Simulation summary

mBEEF predicts that a (001)-oriented MgB2C2 surface in #58 (5.5 Å film) has an ionization energy of 5.36 eV.